{"formula": "[ZrCl2(OH)2(H2O)2](aq)", "case": "singlet with a distorted octahedral ligand arrangement", "xc": "ωB97M-V/SMD//B3LYP-D4 with no outer waters", "Zr–Cl Wiberg bond index (min)": 0.64, "largest Wiberg index of any bond between zirconium and chlorine": 0.76, "min. Zr–O(hydroxo) Wiberg bond order (WBO)": 0.91, "maximum zirconium–hydroxide bond order (Wiberg)": 1.02, "lowest Wiberg index between zirconium and an aqua ligand": 0.29, "largest Wiberg index between zirconium and any aqua ligand": 0.31}